DFT results

TiPt3Te8 in P-3m1, Vac_Te[0] center (site 1 of 4), calculated in a cell of 36 atoms / optB88-vdW / electronic DOS in a window of about ±0.4 eV centered on the Fermi energy 0.538 states/eV per atom
NbIr2 in P-1 / r2SCAN meta-GGA / electronic DOS in a window of about ±0.4 eV centered on the Fermi energy 0.653 states/eV per atom
LaYSeS in R3m / HSE06 hybrid DFT / electronic DOS in a window of about ±0.4 eV centered on the Fermi energy 0.360 states/eV per atom
CaLaPt4In2 in P-6m2 / vdW-DF3-opt2 / electronic DOS in a window of about ±0.4 eV centered on the Fermi energy 0.433 states/eV per atom
FeGa in R-3m / r2SCAN meta-GGA / electronic DOS in a window of about ±0.4 eV centered on the Fermi energy 0.456 states/eV per atom / spin polarization near EF -55.52 % / largest local magnetic moment (spin contribution) 2.660 μ_B
TaVPd6 in P4/mmm / r²SCAN+rVV10 / electronic DOS in a window of about ±0.4 eV centered on the Fermi energy 0.421 states/eV per atom / largest local magnetic moment (spin contribution) 2.195 μ_B
SrZn4Ge3 in P4/mmm, Vac_Sr[0] center, calculated in a cell of 32 atoms / DFT (PBEsol) / electronic DOS in a window of about ±0.4 eV centered on the Fermi energy 0.253 states/eV per atom
Zr3AlN in Cmcm, B_N center, on 1 of 6 sublattice sites / DFT (PBEsol) / electronic DOS in a window of about ±0.4 eV centered on the Fermi energy 0.650 states/eV per atom
Sr4Au2N in I4/mmm, Vac_Sr[0] center (10-fold site), calculated in a cell of 35 atoms / HSE06 hybrid DFT / electronic DOS in a window of about ±0.4 eV centered on the Fermi energy 0.406 states/eV per atom
Zr6C5O in C2/m / TM / electronic DOS in a window of about ±0.4 eV centered on the Fermi energy 0.231 states/eV per atom
cubic Laves phase YCo2 in Fd-3m / HSE06 hybrid DFT / electronic DOS in a window of about ±0.4 eV centered on the Fermi energy 0.451 states/eV per atom / spin polarization near EF -51.10 % / largest local magnetic moment (spin contribution) 1.462 μ_B
Pt2CuAl in P4/mmm, Sc_Pt center, on 1 of 16 sublattice sites / GAM / electronic DOS in a window of about ±0.4 eV centered on the Fermi energy 0.328 states/eV per atom
Pt4CuAl3 in C2/m, Sn_Al center (next to 4 Al and 8 Pt), on 1 of 12 sublattice sites / r²SCAN+SOC / electronic DOS in a window of about ±0.4 eV centered on the Fermi energy 0.263 states/eV per atom
YPd2Al in P63/mmc, Y_Al[0] center, calculated in a cell of 32 atoms / DFT (PBEsol) / electronic DOS in a window of about ±0.4 eV centered on the Fermi energy 0.539 states/eV per atom
Pd5Ge in C2/m, Ag_Pd center (next to 2 Ge and 9 Pd), on 1 of 30 sublattice sites / DFT (PBEsol) / electronic DOS in a window of about ±0.4 eV centered on the Fermi energy 0.699 states/eV per atom
ScRhNiZn in F-43m, Fe_Ni center, on 1 of 8 sublattice sites / rev-vdW-DF2 / electronic DOS in a window of about ±0.4 eV centered on the Fermi energy 0.459 states/eV per atom
Mn2Ni5Si in Pbam, Mo substituting for Mn, 1 in 8 / HSE06 hybrid DFT / electronic DOS in a window of about ±0.4 eV centered on the Fermi energy 0.232 states/eV per atom / spin polarization near EF 16.12 % / total spin magnetic moment of the cell 42.16 μ_B / largest local magnetic moment (spin contribution) 4.018 μ_B
PdAl6Ge2 in P31m, Pd_Al[0] center (11-fold site), calculated in a cell of 27 atoms / HSE06 hybrid DFT / electronic DOS in a window of about ±0.4 eV centered on the Fermi energy 0.220 states/eV per atom
Sr2Rh4Sn3Sb in P-4m2, neutral Sn vacancy (4-fold site), 30-atom cell / HSE06 hybrid DFT / electronic DOS in a window of about ±0.4 eV centered on the Fermi energy 0.435 states/eV per atom
Ta2Mo3S10 in Cm / HISS / electronic DOS in a window of about ±0.4 eV centered on the Fermi energy 0.207 states/eV per atom
silver antimony telluride in P-3m1, Ag_Sb[0] center (site 2 of 2), calculated in a cell of 36 atoms / r²SCAN+SOC / electronic DOS in a window of about ±0.4 eV centered on the Fermi energy 0.417 states/eV per atom
MnCoGa2 in I4/mmm, Vac_Co[0] center, calculated in a cell of 32 atoms / r2SCAN meta-GGA (remark: doubtful: it relaxed to a cell whose proportions differ from the given one's by over 8%) / electronic DOS in a window of about ±0.4 eV centered on the Fermi energy 0.416 states/eV per atom / spin polarization near EF 7.49 % / total spin magnetic moment of the cell 0.717 μ_B / largest local magnetic moment (spin contribution) 3.625 μ_B
Sn5Ge3Si4 in Pm, P_Si center (next to 2 Ge and 2 Si), on 1 of 8 sublattice sites / DFT-LDA / electronic DOS in a window of about ±0.4 eV centered on the Fermi energy 0.158 states/eV per atom
FeIr3 in Pm-3m, Mn_Fe center, on 1 of 8 sublattice sites / r2SCAN meta-GGA / electronic DOS in a window of about ±0.4 eV centered on the Fermi energy 0.891 states/eV per atom / spin polarization near EF 29.35 % / total spin magnetic moment of the cell 28 μ_B / largest local magnetic moment (spin contribution) 3.428 μ_B